First-principles data

Formula	System	Theory	Adsorption energy contribution from nonlocal vdW correlation [eV]
HBr/TaC(100), clean surface	coverage 0.78 per nm², reacted: split into Br (on Ta) and H (on Ta), 1 Br-H bond opened	r2SCAN+rVV10	-0.17